DFT results

aqueous Ge–Ge hydrolysis of the germanium model cluster Ge(GeH3)(OH)2–GeH3, direct mechanism in pure water, no adduct, 2 extra explicit H2O, alternative to the lowest-energy path found
functional: ωB97M-V/C-PCM//B3LYP-D4
remark: this method missed its lab check; ωB97M-V's barriers for Ge and SiGe are far above those from measured etch rates
Gibbs energy barrier at 25 °C (largest rise from the reactants or any minimum reached first): 148.7 kJ/mol

wet-chemical Si-H bond oxidation by aqueous H2O2 in a Si(SiH3)3-H cluster representing silicon, one-step oxidation, [etchant] = 1 M, 6 extra explicit H2O
functional: r2SCAN-D4/SMD//B3LYP-D4
remark: this method missed its lab check
Gibbs energy barrier at 25 °C (largest rise from the reactants or any minimum reached first): 103.3 kJ/mol
log10 of the Eyring rate per bond in s⁻¹ (25 °C, 1 mol/L of etchant): -5.3

the aqueous oxidation of the Si-Si bond of SiF3-SiF3 (a cluster model of silicon) by HO2⁻, 3 further explicit waters, etchant at 1 mol/L, multistep oxidation
functional: LC-ωPBE-D3(BJ)/SMD//B3LYP-D4
remark: this method missed its lab check
Gibbs energy barrier at 25 °C (largest rise from the reactants or any minimum reached first): 50.1 kJ/mol
log10 of the Eyring rate per bond in s⁻¹ (25 °C, 1 mol/L of etchant): 4.0

Sn-O bond breaking by HF(aq) in SnO2 modeled as a Sn(OH)3-OSn(OH)3 cluster, 1 further explicit water, etchant at 1 mol/L, an alternative to the lowest path found, a path on which the metal first binds the new group
functional: ωB97M-V/SMD//B3LYP-D4
remark: this method missed its lab check; the metal has fewer neighbors than in many solids, so may react far more easily than its film; the metal may hold too few waters; ωB97M-V's barriers on metals are below measured ones; forms with a further bridge, which can be much lower, were left out
Gibbs energy barrier at 25 °C (largest rise from the reactants or any minimum reached first): 54.2 kJ/mol

aqueous-phase In–O bond scission by HF + H3O⁺ in the In2O3 model cluster InCl2(H2O)-OIn(OH)2(H2O), 1 M pre-complexed etchant, +3 explicit H2O, new metal-ligand bond forms first
functional: ωB97M-V/SMD//B3LYP-D4
remark: this method missed its lab check; the metal has fewer neighbors than in many solids, so may react far more easily than its film; the metal may hold too few waters; ωB97M-V's barriers on metals are below measured ones; forms with a further bridge, which can be much lower, were left out
Gibbs energy barrier at 25 °C (largest rise from the reactants or any minimum reached first): 46.1 kJ/mol
log10 of the Eyring rate per bond in s⁻¹ (25 °C, 1 mol/L of preassociated etchant): 4.7

the aqueous cleavage of the Si-Si bond of Si(SiH3)(OH)2-SiH3 (a cluster model of silicon) by HF2⁻, 2 further explicit waters, etchant at 1 mol/L, associative path
functional: r2SCAN-D4/SMD//B3LYP-D4
remark: this method missed its lab check
Gibbs energy barrier at 25 °C (largest rise from the reactants or any minimum reached first): 52.1 kJ/mol
log10 of the Eyring rate per bond in s⁻¹ (25 °C, 1 mol/L of etchant): 3.7

Hf-O bond breaking by HF(aq) in HfO2 modeled as a Hf(OH)3-OHf(OH)3 cluster, alternative path (not the lowest found) with the incoming ligand adding to the metal first, 4 extra explicit waters, 1 M etchant
functional: ωB97M-V/SMD//B3LYP-D4
remark: this method missed its lab check; the metal has fewer neighbors than in many solids, so may react far more easily than its film; the metal may hold too few waters; ωB97M-V's barriers on metals are below measured ones; forms with a further bridge, which can be much lower, were left out
Gibbs energy barrier at 25 °C (largest rise from the reactants or any minimum reached first): 56.1 kJ/mol

Si-O bond breaking by H3PO4(aq) in SiO2 modeled as a Si(OH)2F-OSiH3 cluster, 6 additional explicit water molecules, 1 M etchant, associative pathway, not the lowest path found
functional: ωB97M-V/C-PCM//B3LYP-D4
remark: this method missed its lab check
Gibbs energy barrier at 25 °C (largest rise from the reactants or any minimum reached first): 77.9 kJ/mol

H3PO4/H3O⁺ pathway for Si–O cleavage of the SiO_xN_y model cluster Si(NH2)3-OSiH3 in water, explicit solvation by 3 extra waters, 1 molar etchant in preassociated form, associative channel
functional: LC-ωPBE-D3(BJ)/SMD//B3LYP-D4
remark: this method missed its lab check; probably overstates the barrier, as another protonated group would leave first
Gibbs energy barrier at 25 °C (largest rise from the reactants or any minimum reached first): 75.9 kJ/mol
log10 of the Eyring rate per bond in s⁻¹ (25 °C, 1 mol/L of preassociated etchant): -0.5

the aqueous cleavage of the Si-Ge bond of SiH2(GeH3)-GeH3 (a cluster model of SiGe) by HF with H3O⁺, 3 further explicit waters, etchant at 1 mol/L, its parts already together, associative path
functional: r2SCAN-D4/SMD//B3LYP-D4
remark: this method missed its lab check; ωB97M-V's barriers for Ge and SiGe are far above those from measured etch rates
Gibbs energy barrier at 25 °C (largest rise from the reactants or any minimum reached first): 134.5 kJ/mol
log10 of the Eyring rate per bond in s⁻¹ (25 °C, 1 mol/L of preassociated etchant): -10.8

the aqueous oxidation of the Si-Ge bond of Si(GeH3)2(OH)-GeH3 (a cluster model of SiGe) by H2O2 with HCl, 3 further explicit waters, etchant at 1 mol/L, its parts already together, multistep oxidation
functional: PBE0-D3(BJ)/SMD//B3LYP-D4
remark: this method missed its lab check; a structure keeps a stray imaginary mode; ωB97M-V's barriers for Ge and SiGe are far above those from measured etch rates
Gibbs energy barrier at 25 °C (largest rise from the reactants or any minimum reached first): 103.0 kJ/mol
log10 of the Eyring rate per bond in s⁻¹ (25 °C, 1 mol/L of preassociated etchant): -5.2

H3PO4-promoted aqueous-phase hydrolysis of the Ge-Si linkage in the Ge(OH)3-SiH3 cluster representing SiGe, 3 additional explicit water molecules, 1 M etchant, associative pathway, not the lowest path found
functional: r2SCAN-D4/SMD//B3LYP-D4
remark: this method missed its lab check; ωB97M-V's barriers for Ge and SiGe are far above those from measured etch rates
Gibbs energy barrier at 25 °C (largest rise from the reactants or any minimum reached first): 167.6 kJ/mol

Si–Si bond rupture in aqueous medium with F⁻ as the etching species (silicon represented by the cluster SiH(SiH3)2–SiH3), 3 additional explicit water molecules, 1 M etchant, associative mechanism
functional: ωB97M-V/SMD//B3LYP-D4
remark: this method missed its lab check
Gibbs energy barrier at 25 °C (largest rise from the reactants or any minimum reached first): 109.8 kJ/mol
log10 of the Eyring rate per bond in s⁻¹ (25 °C, 1 mol/L of etchant): -6.4
log10 of the second-order Eyring rate constant per bond in L mol⁻¹ s⁻¹ (25 °C, dilute limit): -6.4

Si–O bond cleavage in Si(OSiH3)(OH)2-OH (SiO2 cluster model) by HF with HCl in aqueous solution, microsolvated with 3 more H2O, 1 mol/L etchant, pre-formed etchant complex, another alternative beyond the first, associative
functional: ωB97M-V/C-PCM//B3LYP-D4
remark: this method missed its lab check
Gibbs energy barrier at 25 °C (largest rise from the reactants or any minimum reached first): 64.8 kJ/mol

the aqueous cleavage of the Si-P bond of Si(OH)3-PH2 (a cluster model of phosphorus-doped silicon) by HF, 3 further explicit waters, etchant at 1 mol/L, associative path
functional: ωB97M-V/SMD//B3LYP-D4
remark: this method missed its lab check
Gibbs energy barrier at 25 °C (largest rise from the reactants or any minimum reached first): 60.7 kJ/mol
log10 of the Eyring rate per bond in s⁻¹ (25 °C, 1 mol/L of etchant): 2.2
log10 of the second-order Eyring rate constant per bond in L mol⁻¹ s⁻¹ (25 °C, dilute limit): 2.2

aqueous-phase Ti–O bond scission by HF + H3O⁺ in the TiO2 model cluster Ti(OH)3-OTi(OH)3, 3 additional H2O treated explicitly, pre-associated etchant at 1 mol dm⁻³, initial addition of the new group to the metal as an alternative to the lowest route found
functional: PBE0-D3(BJ)/SMD//B3LYP-D4
remark: this method missed its lab check; the metal has fewer neighbors than in many solids, so may react far more easily than its film; the metal may hold too few waters; ωB97M-V's barriers on metals are below measured ones; forms with a further bridge, which can be much lower, were left out
Gibbs energy barrier at 25 °C (largest rise from the reactants or any minimum reached first): 54.8 kJ/mol